Computed values

According to r2SCAN+U, ZnNiP4O12 (C2/c) has a computed direct band gap of 4.92 eV.

According to r2SCAN with HSE06 band edges, the gallium self-interstitial (Gaᵢ) in orthorhombic La₃GaO₆ (Cmc2₁) (remark: further charges may be stable) has a zero-phonon line (ZPL) for hole capture at q = +1 of 2.75 eV, a dFC (hole capture, initial charge state +1) of 1.21 eV, an average phonon energy for hole capture in charge state +1 of 50 meV, a lower bound on the Huang–Rhys factor S for hole capture in charge state +1 of 24.1, a classical energy barrier for hole capture by multiphonon emission at charge +1 of 0.49 eV and a luminescence band maximum for radiative capture of a hole by the defect with charge +1 of 1.54 eV.

At the r2SCAN+rVV10 level, triclinic Yb₂Te₅O₁₃ (P-1) shows an exfoliation energy (E_exf) of 48.9 meV/Å^2, an exfoliation energy E_exf of 69 meV per atom and an ionization potential of the 2D sheet of 5.68 eV.

According to HSE06 hybrid DFT, the oxygen self-interstitial (Oᵢ) in cubic YSc₃O₆ (Ia-3) has an emission FWHM at 300 K for electron capture in charge state +1 of 0.90 eV.